First-principles data

With PET-MAD-S 1.6 (machine-learned potential), we obtain for WCrNi (Imma) an average volume per atom of 12 Å³ per atom.
Calculations on SrMoPO₂ (P4/mmm) (pressurized to 8 GPa) with MS-B86bl yield an average volume per atom of 15 Å³ per atom.
With PBEsol, we obtain for Dy₃Li₃Si₂Ge (P6̄2m) (in the Dy₃Ag₃Si₂Ge lattice) a magnetic moment of 1.6 μB per atom.
Calculations on TiNi₄Sn₃ (I4/mmm) with BEEF-vdW yield a density of electronic states g(E) within roughly 0.2 eV on either side of the Fermi level of 0.490 states/eV per atom.
With PET-MAD-S 1.6 (machine-learned potential), we obtain for Cs₃RbCl₄ (Im3̄m) a Hill-averaged shear modulus G_H of 12.47 GPa, a VRH Young's modulus of 30.13 GPa, an elastic stiffness c11 of 38.98 GPa, an elastic stiffness c12 of 6.28 GPa, an elastic stiffness c44 of 10.40 GPa and a ν (Hill average) of 0.208.
Calculations on YScCO (P63mc) with r2SCAN yield an average volume per atom of 15 Å³ per atom.
With WC, we obtain for NaLiPb₂S₃ (Cm) a conduction-band effective mass of 0.41 m_e.
With HSE06+D3(BJ), we obtain for CN2OSe2 (P212121) an E_onset (α = 10 μm⁻¹) of 2.455 eV, a reflectivity at 589 nm of 18.58 %, a refractive index n (λ = 589 nm) of 2.515, an extinction coefficient at 589 nm of 0.006, a refractive index n (λ = 193 nm) of 2.147 and an extinction coefficient at 193 nm of 0.831.
Calculations on NdIrP (I4₁md) with HSE06 yield a magnetic moment of 1.1 μB per atom.
With PET-OMat-S+D3(BJ) (machine-learned potential), we obtain for Cd3Hg5O8 (P1) (at 4 GPa) an average volume per atom of 14 Å³ per atom.
Calculations on C₁₂H₃₂N₂S₉ (C2) with HSE06+D3(BJ) yield a lowest zone-center optical phonon frequency (negative if imaginary) of 24.26 cm⁻¹.
With HSE06, we obtain for Y2Ag4In3 (P-3m1) a theoretical VBM–CBM gap of 0.0 eV.
Calculations on FeIr₄In₃ (P4/mmm) (under biaxial strain of +1.2% in the (001) plane) with PBEsol+DMFT yield a largest paramagnetic-state d-shell local moment at long times of 2.894 Bohr magnetons and a largest instantaneous d-shell magnetic moment of 3.036 Bohr magnetons.
Calculations on Tl₄F₃Br (Pmmm) with WC yield a directionally averaged hole effective mass (harmonic mean) of 0.388 m_e.
With HISS, we obtain for SrFeRhAs₂ (F222) (ordered F222 structure) a theoretical VBM–CBM gap of 0.0 eV.
With PBEsol, we obtain for NaHgSe (C2/m) an average volume per atom of 27 Å³ per atom.
With v2-sregTM, we obtain for FeMn₃Ni₃ (R3m) (+1.6% strain along the [0001] axis, no transverse cell relaxation) a density of electronic states g(E) within roughly 0.2 eV on either side of the Fermi level of 1.548 states/eV per atom.
Calculations on Ni4SnSb (P4mm) with SevenNet-l3i5 (machine-learned potential) (remark: without LO-TO splitting) yield an ω_max(Γ) of 231 cm⁻¹.
With evGW0@r²SCAN, we obtain for GaBPAs (R3m) (under biaxial strain of +2.4% in the (0001) plane) a theoretical lowest direct band-gap energy E_dir of 1.823 eV.
Calculations on Mo₄Co₃Ir₃ (P3m1) with PBEsol yield a magnetic moment of 0.3 μB per atom.
Calculations on TiNbPd₈ (P4/m) (pressurized to 6 GPa) with PBEsol yield a density of electronic states g(E) within roughly 0.2 eV on either side of the Fermi level of 0.883 states/eV per atom.
With PBEsol, we obtain for CaSc₂FeO₆ (R3̄) an average volume per atom of 12 Å³ per atom.
Calculations on CsScO2 (R-3m) with MACE-MPA-0 (machine-learned potential) yield an average volume per atom of 17 Å³ per atom.
With r²SCAN+rVV10, we obtain for C₁₀H₂₂MnN₄O₁₆P₄ (P1̄) a largest P–ligand distance in the first coordination shell of 1.579 Å.
With r2SCAN, we obtain for PbZnS2 (P3m1) a directionally averaged hole effective mass (harmonic mean) of 0.604 m_e.
Calculations on AgAuCdO₂ (C2/c) with r2SCAN yield an average nearest-neighbor distance at the 4-coordinate Cd site of 2.228 Å.
With r2SCAN, we obtain for Ba2Fe2OSe2H2 (I4/mmm) a formation energy of -1.1 eV/atom.
With r²SCAN-L, we obtain for BaPtAs₂ (Cmcm) a density of electronic states g(E) within roughly 0.2 eV on either side of the Fermi level of 0.349 states/eV per atom.
With PBEsol, we obtain for MnRuRhGa (R3m) a cell parameter a of 4.203 Å, a cell length c of 10.29 Å, a density of 10.40 g/cc, an average nearest-neighbor distance of 2.564 Å, a min. Ru–1NN distance of 2.557 Å and a largest Ru–ligand distance in the first coordination shell of 2.580 Å.
With PBEsol+SOC, we obtain for Na₂Cd₂GeSn (P6̄m2) (remark: without LO-TO splitting) an ω_max(Γ) of 190 cm⁻¹.
Calculations on MgHg₂ZnTe₄ (Pmm2) (-3% uniaxial strain parallel to [001]) with B3LYP yield a theoretical lowest direct band-gap energy E_dir of 1.441 eV.
Calculations on Ti₄Mo₃ (Cm) with r2SCAN yield a cell parameter a of 10.04 Å, a b-axis lattice constant of 3.172 Å, a cell length c of 7.190 Å, a density of 7.038 g/cc, an average nearest-neighbor distance of 2.653 Å and a conventional unit-cell parameter β of 98.99 °.